Calculated properties

Task: estimate the r2SCAN result for Hf₃Cu₄Ge₂ (space group P6̄2m).
Answer: density of states within about 0.4 eV of the Fermi energy 0.308 states/eV per atom

Q: What does LDA give for substitutional Pb on the Ge site (Pb_{Ge}) in L12 Ni₃Ge (1 in 8)?
A: The density of states within about 0.4 eV of the Fermi energy is 0.738 states/eV per atom.

Q: What does PBEsol give for a neutral Zn vacancy (V_{Zn}) (site 3 of 3) in ScZr₄Zn₅ (space group P4/mmm) (40-atom cell)?
A: The density of states within about 0.4 eV of the Fermi energy is 0.741 states/eV per atom.

Q: What does r2SCAN give for neutral antisite vanadium on the Te sublattice in a sheet of Hf₂VS₄Te₂ (27-atom cell)?
A: The density of states within about 0.4 eV of the Fermi energy is 0.259 states/eV per atom, the spin polarisation near the Fermi level is 77.48 %, the M_tot per cell is 10.52 Bohr magnetons and the maximum site-projected spin moment is 2.898 Bohr magnetons.

Task: estimate the PBEsol result for Hf₆VZn₅ (space group Cmmm).
Answer: density of states within about 0.4 eV of the Fermi energy 0.872 states/eV per atom, spin polarisation near the Fermi level -13.19 %, G_VRH 43.94 GPa, VRH Young's modulus 118.0 GPa, maximum site-projected spin moment 0.783 Bohr magnetons and ν_VRH 0.343

Q: What does r2SCAN give for Sc₂GeTe (space group R3̄m)?
A: The density of states within about 0.4 eV of the Fermi energy is 0.168 states/eV per atom.

Q: What does optB88-vdW give for Nb₃S₄ (space group P3̄m1)?
A: The density of states within about 0.4 eV of the Fermi energy is 0.328 states/eV per atom.

Q: What does TM give for a neutral Ge vacancy (V_{Ge}) (site 1 of 7) in Sn₃Si₅CGe₇ (space group Cm) (48-atom cell)?
A: The density of states within about 0.4 eV of the Fermi energy is 0.158 states/eV per atom.

Task: estimate the HSE06 result for Sc₂FePt (space group Fm3̄m).
Answer: density of states within about 0.4 eV of the Fermi energy 0.259 states/eV per atom

Task: estimate the r²SCAN+rVV10 result for neutral antisite Co on the Cu sublattice (Co_{Cu}) in Co₇Cu (space group Fm3̄m) (32-atom cell).
Answer: density of states within about 0.4 eV of the Fermi energy 0.828 states/eV per atom, spin polarisation near the Fermi level -69.26 %, M_tot per cell 53.17 Bohr magnetons and maximum site-projected spin moment 1.929 Bohr magnetons

Task: estimate the PBEsol+U result for a neutral O interstitial in Mg6CrMnO8 (space group P4/mmm) (32-atom cell).
Answer: density of states within about 0.4 eV of the Fermi energy 0.035 states/eV per atom, spin polarisation near the Fermi level 100 %, M_tot per cell 16 Bohr magnetons and maximum site-projected spin moment 4.532 Bohr magnetons

Task: estimate the AM05 result for Ti₄ZnN₂ (space group Cmcm).
Answer: density of states within about 0.4 eV of the Fermi energy 0.478 states/eV per atom

Task: estimate the optB88-vdW result for Hg₂Mo₂Ni₃Ir (space group I4mm).
Answer: density of states within about 0.4 eV of the Fermi energy 0.694 states/eV per atom

Q: What does vdW-DF3-opt2 give for Mg2Pd4AuBi (space group R-3m)?
A: The density of states within about 0.4 eV of the Fermi energy is 0.402 states/eV per atom.

Task: estimate the r²SCAN+SOC result for a neutral native Sn interstitial (Snᵢ) in Au₃Ag₇Sn (space group P3m1) (33-atom cell).
Answer: density of states within about 0.4 eV of the Fermi energy 0.282 states/eV per atom

Task: estimate the PBEsol result for substitutional Ge on the Al site (Ge_{Al}) (12-fold site) in Mn₂CoAl₃ (space group P4/mmm) (1 in 12).
Answer: density of states within about 0.4 eV of the Fermi energy 0.527 states/eV per atom, spin polarisation near the Fermi level -28.62 %, M_tot per cell 17.49 Bohr magnetons and maximum site-projected spin moment 2.208 Bohr magnetons

Task: estimate the GAM result for HfTi₂VSi₈ (space group P1).
Answer: density of states within about 0.4 eV of the Fermi energy 0.439 states/eV per atom

Q: What does r²SCAN+rVV10 give for a neutral Ga vacancy (V_{Ga}) (next to 6 Cu) in Hf₂NiCu₃Ga₂ (space group P3m1) (32-atom cell)?
A: The density of states within about 0.4 eV of the Fermi energy is 0.451 states/eV per atom.

Q: What does HSE06 give for a neutral Cu vacancy (site 3 of 3) in NiCu3Al6 (space group P3m1) (30-atom cell)?
A: The density of states within about 0.4 eV of the Fermi energy is 0.195 states/eV per atom.

Q: What does PBEsol give for SrCa₂LaIr (space group P4/mmm)?
A: The density of states within about 0.4 eV of the Fermi energy is 0.724 states/eV per atom, the G_VRH is 19.50 GPa, the VRH Young's modulus is 49.72 GPa, the second-order elastic constant C11 is 62.86 GPa, the second-order elastic constant C12 is 14.46 GPa and the second-order elastic constant C13 is 20.19 GPa.

Q: What does PBEsol give for Sr2Pd3AuGa4 (space group P-4m2)?
A: The density of states within about 0.4 eV of the Fermi energy is 0.503 states/eV per atom.

Q: What does LDA give for substitutional Bi on the Ti site (Bi_{Ti}) (site 2 of 5) in Ti₅V₃Al₂N₆ (space group P3m1) (5% Bi)?
A: The density of states within about 0.4 eV of the Fermi energy is 0.533 states/eV per atom.

Task: estimate the PBEsol result for Sc₃MoN₄ (space group P2/c).
Answer: density of states within about 0.4 eV of the Fermi energy 0.206 states/eV per atom, G_VRH 171.8 GPa, VRH Young's modulus 419.2 GPa, ν_VRH 0.220, polycrystalline longitudinal sound velocity 9.222 km s⁻¹ and transverse acoustic velocity v_T in polycrystalline form 5.524 km s⁻¹

Q: What does HSE06 give for Nb₆SeS (space group Pm3̄)?
A: The density of states within about 0.4 eV of the Fermi energy is 0.448 states/eV per atom.

Q: What does BEEF-vdW give for neutral antisite Ni on the Au sublattice (Ni_{Au}) (next to 8 Au and 4 Ni) in MoNiAu₂ (space group P4mm) (32-atom cell)?
A: The density of states within about 0.4 eV of the Fermi energy is 0.755 states/eV per atom.

Q: What does PBEsol give for substitutional Sc on the Ti site (Sc_{Ti}) in Cu3Au-type TiPt₃ (1 in 8) (remark: doubtful)?
A: The density of states within about 0.4 eV of the Fermi energy is 0.551 states/eV per atom.

Task: estimate the LDA result for a neutral Ru-on-Y antisite in YRuGa5 (space group P4/mmm) (28-atom cell).
Answer: density of states within about 0.4 eV of the Fermi energy 0.462 states/eV per atom

Q: What does r²SCAN+D3(BJ) give for ZrNbI₆ (space group C2/m)?
A: The density of states within about 0.4 eV of the Fermi energy is 0.689 states/eV per atom.

Q: What does HISS give for a neutral Pd vacancy (site 1 of 4) in Pd9CuIn2 (space group P4/mmm) (24-atom cell)?
A: The density of states within about 0.4 eV of the Fermi energy is 0.429 states/eV per atom.

Q: What does r²SCAN+SOC give for a neutral As vacancy (site 1 of 2) in Y4As3Te (space group P63/mmc) (48-atom cell)?
A: The density of states within about 0.4 eV of the Fermi energy is 0.299 states/eV per atom.

Q: What does AM05 give for neutral antisite Ca on the Mg sublattice (Ca_{Mg}) in CaMg₂Cu₄ (space group I4/mmm) (28-atom cell)?
A: The density of states within about 0.4 eV of the Fermi energy is 0.390 states/eV per atom.

Q: What does r²SCAN+SOC give for substitutional Ga on the In site (Ga_{In}) in CsCl-type RhIn (space group Pm3̄m) (1 in 16)?
A: The density of states within about 0.4 eV of the Fermi energy is 0.483 states/eV per atom.